{"formula": "HfZrO4 (HZO)", "sg": "Pc, no. 7", "case": "N_{O}–Ta_{Hf} complex, polar orthorhombic phase, Hf and Zr in alternate (001) planes, charge +2, on the O site with 2 Hf at 2.04 to 2.13 Å and 1 Zr at 2.17 Å, atom: Ta with 6 O at 1.97 to 2.10 Å and 1 N at 2.13 Å, part of the defect", "xc": "PBEsol ΔSCF on r²SCAN geometries", "remark": "such values missed their lab check, which had only other elements; the frozen core may make Ta's shifts 10 to 20% too large", "Ta 4f core-level shift with respect to Ta_Hf in the +1 charge state [eV]": -0.03}